Computed values

| Crystal | Space group | System | Method | Remark | Volume [A^3/atom] |
|---|---|---|---|---|---|
| strontium cobalt gallium oxide Sr₂CoGa₂O₆ | C2/m, monoclinic | - | DFT (r2SCAN) | - | 13.8 |
| GaIn₅P₅As | P3m1, trigonal | - | vdW-DF-cx | - | 25.7 |
| Sn₅S₂SeTe₂ | R3̄m, rhombohedral | - | SevenNet-0 (machine-learned potential) | - | 28.4 |
| iron cobalt boride FeCo₂B | Pnma, orthorhombic | +2.4% biaxial strain in the (010) plane | DFT (r2SCAN) | - | 9.8 |
| ordered In₀.₈Al₀.₂Sb | Cm, monoclinic | - | hybrid DFT (HSE06) | - | 33.8 |
| RuCs₂Cl₂Br₄ | I4/mmm, tetragonal | - | DFT (r2SCAN) | - | 33.7 |
| hafnium zirconium niobium sulfide Hf₂ZrNbS₈ | P3m1, trigonal | at 2 GPa | r²SCAN+D3(BJ) | - | 20.6 |
| intermetallic V₃Ta₂Al | P4/mmm, tetragonal | - | HISS+SOC | doubtful: the run may have ended in a false, metastable or unconverged electronic or spin state | 15.3 |
| Al₃ScGa₂N₄P₂ | Cm, monoclinic | +1% biaxial strain in the (001) plane | N12 | - | 14.1 |
| intermetallic BaPd₂Ga | R3̄m, rhombohedral | -1% biaxial strain in the (0001) plane | DFT (r2SCAN) | - | 23.4 |
| ordered ScAs₀.₇₅P₀.₂₅ | Pm3̄m, cubic | - | DFT (PBEsol) | - | 19.4 |
| Ga₃PAsSb | P3m1, trigonal | +1% uniaxial strain along [0001] | PET-MAD-S 1.6 (machine-learned potential) | - | 24.0 |